DFT results

Task: estimate the r2SCAN+rVV10 result for the reaction MoO2Cl2 → MoOCl2* + O* at a full inhibitor layer of butylphosphonic acid (bound by BuPO3H2 → PC4H10O3* + ½ H2; 5.4 per nm²) on bare (0001) face of cobalt (1.47 nm² cell) (remark: an unconfirmed saddle; the inhibitors move aside, over an unknown barrier).
Answer: reacting Mo–O bond distance at the saddle point 2.53 Å, reacting Mo–Co bond distance at the saddle point 2.88 Å and reacting O–Co bond distance at the saddle point 1.98 Å